First-principles data

crystal; space group; case; theory; theoretical Eg (direct) [eV]; ρ [g/cm³]
LiZn₅V₅O₁₇(SO₄); P1; spin polarization neglected; r2SCANh; 3.76; 4.07